DFT results

DFT-r2SCAN gives an O atom (bonded to 1 In, 1 Ga and 2 Zn; 3.06 Å from the defect) at an O vacancy with one H 4.0 Å away (charge +1; as H on metal; the missing O was bonded to 1 In and 2 Zn; the metals nearest to the vacant site are Zn at 1.8 Å, In at 2.2 Å, Zn at 2.3 Å, In at 2.8 Å and Ga at 3.1 Å) in amorphous InGaZnO4 (cooled at 270 K/ps) (remark: such values missed their lab check; a learned potential made the glass; includes a lasting rearrangement of the glass) a ¹⁷O quadrupole coupling constant (C_Q) of 2.12 MHz and a quadrupolar asymmetry parameter η_Q of 0.69. RPBE//r²SCAN+rVV10 gives the etch step (*O)(*Si)(*SiCl)SiCl + Cl(g) → (*Si)(*SiCl)SiCl2 + *O• (Cl• breaking the Si-O back bond, from the Si side; O inserted in one of its back bonds) on (100) silicon with a 2×1 dimer reconstruction and every dimer atom singly Cl-terminated (cell area 1.18 nm²) (remark: not checked against measurements; other bonds change too; without the halogen atom's spin-orbit coupling) a product energy relative to the separated reactants of -0.61 eV. B3LYP-D4/C-PCM predicts that the fourth transition state in the aqueous cleavage of the Si-O bond of Si(OSiH3)F2-OSiH3 (a cluster model of SiO2) by OH⁻ (6 further explicit waters, etchant at 1 mol/L, associative path; at this point: H transfer) has a r(Si–O_leaving) of 1.767 angstrom and an imag. freq. (abs. value) of 379 cm-1. r²SCAN+rVV10 gives a bilayer of GaSe-type GaInSe2 (Se-Ga-In-Se from the bottom) on ZrSe2 in AbC AbbA stacking (stacking written from the bottom layer up, anion sites capitalized, lattice mismatch fully accommodated by strain) (remark: not checked against measurements) a d_int (distance between the layers' facing atomic planes) of 3.129 angstrom, a potential step (top vacuum minus bottom vacuum) of -242.0 mV, a frequency of the shearing vibration between rigid layers of 15.5 cm-1, a rigid-layer breathing mode frequency of 27.2 cm-1 and an electron transfer from the bottom layer to the top layer of -1.13 ×10¹² cm⁻². RPBE//r²SCAN+rVV10 predicts that the reaction CBr4(g) → CBr3* + Br* (dissociative adsorption; CBr3 goes to the P atom and Br to the In atom) at two bonded surface atoms (bare In and bare P) on clean InP(111)A-2×2 (1.80 nm² cell) (remark: r2SCAN+rVV10 missed its lab check on barriers; a spin crossing wasn't calculated) has an E_act, greatest rise from an energy minimum to a first-order saddle point of 0.28 eV, an apparent activation energy (TS relative to the separated reactants) of 0.51 eV, a barrier of the reverse reaction, largest rise from a local minimum to a saddle point of 0.57 eV and an overall energy barrier (largest rise from any state to a later one) of 0.51 eV. r²SCAN+rVV10 gives the band of the O-H stretch of hydrogen-bonded OH bonded to Si (one mode per cell) at the reacting site after the step O-SiMe3* + InMe3 → O-InMe2* + SiMe4 (earlier: SiMe3(NMe2) binds at O-H and loses NMe2 as HNMe2) on hydroxylated α-cristobalite SiO2(101) (single silanols, 4.9 OH/nm²) (1.6 nm² surface cell) (remark: such values missed their lab check in r2SCAN+rVV10; the product may have lower forms; rough for a hydrogen-bonded group) an anharmonic frequency (Morse estimate) of 3252 cm-1. PBEsol on HSE06 geometries gives P on the C site next to P on the Si site in 4H-SiC (P63mc) (4H polytype, charge +1, spin 1/2, on the hexagonal site of C and the quasi-cubic site of Si, about Cs symmetry, nucleus: P with 3 Si at 2.15 to 2.17 Å and 1 P at 2.20 Å, part of the defect, 2.2 Å from the atom with the most spin) (remark: this charge is never the stable one; the isotropic part lacks core polarization; in a test radical the isotropic part was over 25% off the all-electron value) an isotropic component of the phosphorus-31 hyperfine tensor of 335 MHz and an anisotropic part of the ³¹P hyperfine tensor, (A∥ − a_iso)/2 of 17.7 MHz. DFT-r2SCAN predicts that the Ge dangling bond backed by Si_2Ge, with added Cl, in the interface region of SiO2 on a strain-relaxed Si0.25Ge0.75(001) substrate (located in Si0.25Ge0.75, interface 1 at a distance of 1.4 Å) (remark: one site in one model; the site was built around H, so may be tight; a lower structure may be missing; not checked against measurements) has a detachment energy of chlorine as a free atom, with the charge state staying at 0 of 3.07 eV, an energy gain upon attaching an isolated chlorine atom with the electron chemical potential at the VBM of Si0.25Ge0.75 of 3.07 eV, a binding energy with respect to free atomic chlorine for a mid-gap Fermi level in Si0.25Ge0.75 (positive means favourable) of 3.07 eV and a chlorine binding energy referenced to the isolated atom in the n-type limit (Fermi energy at the CBM of Si0.25Ge0.75, positive if favorable) of 2.88 eV.